First-principles data

Within MACE-MPA-0 (machine-learned potential), TiMoSi₂ [Pmm2] (remark: doubtful: it relaxed to a cell whose proportions differ from the given one's by over 8%) is found to have a formation enthalpy of -0.4 eV per atom.